With derived from HSE06 under pressure (with r2SCAN's cells and pressures), we obtain for CaCuAs (P4/nmm) a decrease in the difference between the HSE06 minimum direct and fundamental gaps for a 1% volume expansion of 2 meV.